Calculated properties

With HSEsol, we obtain for tetragonal NaLiCuPS4 in I-4 (remark: doubtful: the cell and its end members may not have kept one structure) an excess enthalpy over a mechanical mixture of I-4 Na2CuPS4 and I-4 Li2CuPS4 of -16.27 meV per atom.